First-principles data

HISS run on quartz (silica) (P3_221), V_O–S_O, overall spin moment 1 μB when the defect charge is +1, 0 μB when it is 0, metastable arrangement when it is +1 (remark: one charge is never the lowest (negative U)) finished: mass-weighted atomic displacement between the relaxed +1 and 0 charge states = 1.92 amu^½ Å, max. atomic displacement, +1/0 = 0.13 Å